Formula	Symmetry	Case	Functional	Remark	Result
Al$_{2}$SeO$_{6}$	P4$_{2}$/mnm, #136	temperature: 300, grain: 20	r2SCAN meta-GGA	-	lattice thermal conductivity along c at 300 K by the Boltzmann equation in r2SCAN 42.11 W/(m K)
Ba$_{3}$Sr$_{2}$In$_{2}$Se$_{6}$	R$\bar{3}$m, #166	-	HSE06 hybrid DFT	-	computed band gap 1.5 eV
Tl$_{8}$Al$_{6}$Si$_{6}$O$_{24}$ClF	P23, #195	temperature: 300	HSE06 hybrid DFT	-	lattice thermal conductivity in its best direction at 300 K by the Boltzmann equation in HSE06 1.18 W/(m K); mean lattice thermal conductivity with one isotope of each element at 300 K by the Boltzmann equation in HSE06 1.18 W/(m K); share of the heat-carrying phonons' scattering that is by four-phonon collisions at 300 K by the Boltzmann equation in HSE06 14.8 %; free path beyond which half of the heat is carried at 300 K by the Boltzmann equation in HSE06 1.8 nm; lattice thermal conductivity along a at 300 K by the Boltzmann equation in HSE06 1.18 W/(m K); lattice thermal conductivity along b at 300 K by the Boltzmann equation in HSE06 1.18 W/(m K)
RbTeO3	C2/c	(11-2) surface	r2SCAN meta-GGA	-	ionization potential 4.5 eV
K$_{4}$Ba$_{3}$Bi$_{7}$O$_{21}$	R$\bar{3}$m, #166	-	r2SCAN+rVV10	-	bulk modulus 126 GPa
Y$_{2}$Cu$_{2}$O$_{5}$	Pna2$_{1}$, #33	-	r2SCAN+U	the magnetic order is undecided	largest atomic moment 0.67 μB; magnetisation 0.00 T; lead of parallel spins over the best other order 0.0 meV per magnetic atom
KBeHCl2	Pnma	-	HSE06 hybrid DFT	-	computed least direct gap 6.71 eV
FeCo$_{3}$Si$_{8}$	Pm$\bar{3}$m, #221	-	r2SCAN meta-GGA	-	width of the hyperbolic range of photon energy 0.00 eV; chroma C* 17; lightness L* 60; redness a* 17; yellowness b* -1; least plasma energy over polarisations 5.62 eV
LiAl$_{2}$TaN$_{4}$	Pmn2$_{1}$, #31	-	r2SCAN meta-GGA	-	density 5.40 g/cm³; energy above competing phases 89 meV/atom; cohesive energy 5.85 eV/atom
PtSeS	P3m1, #156	temperature: 600, bands: hse06, doping: 20	Boltzmann transport in two models of scattering (r2SCAN's bands fitted to HSE06's, with spin-orbit coupling)	-	two-signed Seebeck coefficient at 600 K 0.0 μV/K
Cs$_{2}$Cd$_{2}$Te$_{3}$	P4$_{1}$2$_{1}$2, #92	-	r2SCAN+rVV10	-	net moment 0.0 μB per atom
YZrPd$_{6}$	P6$_{3}$/mmc, #194	-	r2SCAN meta-GGA	-	phonon-limited resistivity at 300 K along the best direction in r2SCAN, with any correction for spin-orbit coupling 4.78 μΩ cm